First-principles data

- Ni2CuAl3 intermetallic in P2_1/m: r2SCAN lattice parameter a 5.013 Å, lattice constant b 4.083 Å, c 7.083 Å